DFT results

RPBE on rescaled r2SCAN geometries run on Nb3Al (triniobium aluminide) (space group Pm-3n), free-standing (100) slab, 0.98 nm thick,, 7 atomic planes, Al/Nb termination top and bottom (remark: not checked against measurements) finished: excess energy over the bulk crystal (0 K, surplus atoms referred to Al metal) = 0.399 eV/atom, excess energy per nominal surface area (0 K, surplus atoms referred to Al metal) = 1.75 J/m²
RPBE on rescaled r2SCAN geometries run on Al3Hf (space group I4/mmm), unsupported Ø 0.56 nm nanowire with [110] axial orientation, made, D0₂₂ phase, 8 atoms per 1D unit cell, Al6Hf2 (remark: not checked against measurements; partly reconstructed from the ideal cut) finished: excess energy over the bulk crystal (0 K) = 1.202 eV/atom, excess energy per nominal surface area (0 K) = 1.54 J/m²
PBEsol on rescaled r2SCAN geometries run on Ni2Al3 (space group P-3m1), free-standing 2.84 nm thick (10-10) film, 25 atomic layers, both faces Al-terminated (remark: not checked against measurements) finished: excess energy over the bulk crystal (0 K, surplus atoms referred to Al metal) = 0.096 eV/atom, excess energy per nominal surface area (0 K, surplus atoms referred to Al metal) = 1.62 J/m²
r2SCAN meta-GGA run on Pd2Al3 (space group P-3m1), free-standing 1.17 nm thick (10-10) film, 10 atomic layers, both faces Al-terminated (remark: not checked against measurements) finished: excess energy over the bulk crystal (0 K, surplus atoms referred to Al metal) = 0.247 eV/atom, excess energy per nominal surface area (0 K, surplus atoms referred to Al metal) = 1.45 J/m²
r2SCAN meta-GGA run on Re (rhenium) (space group P6_3/mmc), free-standing (0001) slab, 2.23 nm thick,, number of atomic layers N = 10 (remark: not checked against measurements) finished: excess energy over the bulk crystal (0 K) = 0.225 eV/atom, excess energy per nominal surface area (0 K) = 2.74 J/m²
PBEsol on rescaled r2SCAN geometries run on Pt2Si (diplatinum silicide) (space group I4/mmm), free-standing (112) slab, 1.43 nm thick,, number of atomic layers N = 7 (remark: not checked against measurements) finished: excess energy over the bulk crystal (0 K) = 0.221 eV/atom, excess energy per nominal surface area (0 K) = 1.64 J/m²
PBEsol on rescaled r2SCAN geometries run on Ta2Si (ditantalum silicide) (space group I4/mcm), free-standing (100) slab, 0.72 nm thick,, 7 atomic layers, symmetric Si termination (remark: not checked against measurements) finished: excess energy over the bulk crystal (0 K, surplus atoms referred to diamond Si) = 0.627 eV/atom, excess energy per nominal surface area (0 K, surplus atoms referred to diamond Si) = 2.27 J/m²
PBEsol on rescaled r2SCAN geometries run on WSi2 (tungsten disilicide) (space group I4/mmm), free-standing (001) slab, 3.12 nm thick,, slab of 24 atomic layers cleaved to leave Si 1.29 Å above the underlying W plane on each face (remark: not checked against measurements) finished: excess energy over the bulk crystal (0 K) = 0.151 eV/atom, excess energy per nominal surface area (0 K) = 2.82 J/m²
PBEsol on rescaled r2SCAN geometries run on OsAl (space group Pm-3m), unsupported Ø 0.45 nm nanowire with [110] axial orientation, made, modeled as a periodic Al3Os2 cell of 5 atoms (remark: not checked against measurements; partly reconstructed from the ideal cut) finished: excess energy over the bulk crystal (0 K, surplus atoms referred to Al metal) = 1.832 eV/atom, excess energy per nominal surface area (0 K, surplus atoms referred to Al metal) = 2.45 J/m²